With LDA (VWN), we obtain for Ba2SrPbTe2S2 in No. 10 (remark: doubtful: it includes the strain energy of another functional's geometry) an E_mix (ref. Ba2SrPbTe4 and Ba2SrPbS4, both P2/m) of 79.85 meV/atom.